Computed values

formula	space group	system	theory	remark	result	observed
Ru2Ge3	Pbcn	interstitial Si	DFT-r2SCAN	may include the filling of a band	Si binding energy (one added atom) -3.16 eV	-
CaBi$_2$Te$_4$	R$\bar{3}$m	-	HSE06+D3	-	theoretical smallest direct gap 1.09 eV; theoretical band gap including spin-orbit coupling 0.12 eV; density 7.13 g/cm^3; decomposition energy (negative if stable) 28 meV per atom	-
La$_2$YNi	Pnma	-	a learned potential, on slabs that it relaxed and DFT didn't	-	area-weighted surface energy of the Wulff shape (MLIP-relaxed slabs, no DFT relaxation) 1.08 J m-2; Wulff area fraction of the main facet family from slabs relaxed with a machine-learning potential but not with DFT 12 %; flatness of the equilibrium crystal shape from slabs relaxed with a machine-learning potential rather than DFT 1.01; elongation of the Wulff construction from slabs optimized with a machine learning interatomic potential but not with DFT 1.03; Wulff shape sphericity (MLIP-relaxed slabs, no DFT relaxation) 0.98	-
KTlO	C2/m	neutral V$_{\mathrm{O}}$, O-rich	r²SCAN+rVV10	-	defect formation energy 3.5 eV	-
Ba$_3$MgTl(012)	Pmc2$_1$	-	r²SCAN+rVV10	-	surface energy per unit area 0.5 J m-2	-
U$_2$Rh$_3$Ge$_5$	Cmc2$_1$	-	DFT-r2SCAN	-	formation enthalpy -0.6 eV per atom	-
YZrZn$_{17}$	R3m	-	DFT-r2SCAN	-	incompressibility 103 GPa	-
Ag$_2$HgGeTeSe$_3$	P1	-	r²SCAN+rVV10	-	modulus of rigidity (G) 13 GPa; Young's modulus 35 GPa	-
Ba$_3$GeO	Pnma	-	r²SCAN+rVV10	-	atomic volume 30 A^3/atom	-
LaCu$_3$Ni$_4$O$_{12}$	Im$\bar{3}$	-	DFT-r2SCAN	-	formation enthalpy -1.3 eV per atom	-
CrNiRh$_2$	P4/mmm	-	DFT-r2SCAN	-	formation enthalpy -0.1 eV per atom	-
Ti4MoC5	P63/mmc	-	DFT-r2SCAN	-	net magnetization 0.0 μB/atom	-
Ag16Cd7TcSi8O32	P1	-	DFT-r2SCAN	-	density 6.47 g/cm^3; decomposition energy (negative if stable) 127 meV per atom; cohesive energy E$_c$ 4.40 eV per atom	-
CaMn2F6	P42/mnm	-	r²SCAN+rVV10	-	highest magnetic moment on any atom 4.22 Bohr magnetons; magnetisation μ$_{0M}$ 0.00 T; energy gain of the FM state over the most stable alternative spin configuration -21 meV per magnetic atom	-
Ni$_{16}$Sn$_{15}$PO$_{48}$	R3	-	r²SCAN+U	-	atomic volume 11 A^3/atom	-
Tl$_2$ZnSnSe$_4$	I$\bar{4}$2m	-	DFT-HSE06	-	atomic volume 28 A^3/atom	-
TaS$_4$	P4/mcc	-	DFT-r2SCAN	-	modulus of rigidity (G) 58 GPa; Young's modulus 140 GPa	-
Mg2Mn(PO4)2	P21/c	-	r²SCAN+U	-	highest magnetic moment on any atom 4.26 Bohr magnetons; magnetisation μ$_{0M}$ 0.00 T; energy gain of the FM state over the most stable alternative spin configuration -2 meV per magnetic atom	-
Ag$_2$ZnGeTe$_4$	I$\bar{4}$	-	HSE06+D3	-	formation enthalpy -0.2 eV per atom	-
Mg$_2$Cu$_3$Zn	P6$_3$/mmc	-	r²SCAN+rVV10	-	incompressibility 101 GPa	-
pirquitasite (silver zinc tin sulfide)	I$\bar{4}$	-	HSE06+D3	-	theoretical smallest direct gap 1.74 eV; theoretical band gap including spin-orbit coupling 1.73 eV; density 4.93 g/cm^3; decomposition energy (negative if stable) -12 meV per atom	density = 4.822 g/cm³ (pirquitasite, calculated from X-ray cell, X-ray diffraction)
BiIn$_3$S$_6$(101)	P2$_1$/m	-	r²SCAN+rVV10	-	surface energy per unit area 0.4 J m-2	-
KAlTi$_3$O$_8$(010)	Cm	-	DFT-r2SCAN	-	surface energy per unit area 1.5 J m-2	-
Sr7Mn4O15	P21/c	(100) surface	r²SCAN+U	with the H2O split	H$_2$O adsorption energy at a metal or metalloid cation site -1.85 eV	-
ZrNbAg	P4/nmm	-	DFT-r2SCAN	-	incompressibility 130 GPa	-
MnNbSe$_5$	P2$_1$/m	-	r²SCAN+rVV10	-	formation enthalpy -0.7 eV per atom	-
LiTl$_3$O$_2$	C2/m	-	DFT-HSE06	-	theoretical electronic band gap 1.2 eV	-
Si$_{64}$C	Cmm2	spin-unpolarized	DFT-r2SCAN	-	density 2.31 g/cm^3; cohesive energy E$_c$ 4.66 eV per atom	-
HfZn$_2$Ge(110)	P4/mmm	-	DFT-r2SCAN	-	surface energy per unit area 1.3 J m-2	-
Bi2CuFeO6	R3	-	r²SCAN+U	-	incompressibility 121 GPa	-
trinickel silicide	I$\bar{4}$	-	DFT-r2SCAN	-	net magnetization 0.0 μB/atom	-
Li$_2$CaTiO$_4$	I$\bar{4}$2m	-	DFT-r2SCAN	-	atomic volume 11 A^3/atom	-